Simulation summary

formula; space group; measured; theory; result
Ba3LaAs3; R3c; -; HSE06; calculated least direct gap 1.40 eV
double perovskite ReFeBa2O6; -; saturation moment per atom = 0.302 μB (double perovskite, polycrystal, at 6 T, low temperature, SQUID magnetometry); r²SCAN; magnetic moment 0.3 μB/atom
Sr3C2N4Te; P-3m1; -; HSE06 under pressure (with r2SCAN's cells and pressures); "HSE06 gap's slope with the logarithm of the volume 2.45 eV; least direct HSE06 gap's slope with the logarithm of the volume 2.45 eV"
ZnKP; P6_3/mmc; -; r²SCAN; "density 3.10 g/cm³; energy above competing phases -106 meV/atom; cohesive energy 2.50 eV/atom"
CuSr2Si3; P6/mmm; -; r²SCAN; calculated band gap 0.0 eV
MgSO3·5H2O; P1; -; r2SCAN+rVV10; volume 8 Å³/atom
Fe2AsO5; I4_1/amd; -; a learned potential, which relaxed it where DFT didn't; "volume, as a learned potential alone relaxes it 12.03 Å³ per atom; formation energy, as a learned potential alone relaxes it -1.579 eV per atom; energy above rivals, as a learned potential alone relaxes it 58 meV per atom"
CuRh2Fe; Fm-3m; -; r²SCAN; "largest atomic moment 3.36 μB; magnetisation 0.00 T; size of the spin polarisation at Fermi level 0.0 %; lead of parallel spins over the best other order -6 meV per magnetic atom"
PdMnAs; P-62m; -; r²SCAN; volume 16 Å³/atom
Ta2Sr2Ba4O11; Cm; -; r²SCAN; calculated band gap 3.7 eV
CuNi2Mn2; I4mm; -; r²SCAN; magnetic moment 1.8 μB/atom
Sn4Au5Mn4; P-43m; -; r²SCAN; "largest atomic moment 4.27 μB; magnetisation 0.75 T; size of the spin polarisation at Fermi level 24 %; lead of parallel spins over the best other order 57 meV per magnetic atom"
Rb2LiVO4; Fddd; -; r²SCAN; formation energy -2.4 eV/atom
Cu2CaGe2; I4/mmm; -; r2SCAN+rVV10; formation energy -0.4 eV/atom
Cs2Ba3Sn12; P-31m; -; r²SCAN; magnetic moment 0.0 μB/atom
Zr2O3Te; P4/nmm; -; r2SCAN+rVV10; magnetic moment 0.0 μB/atom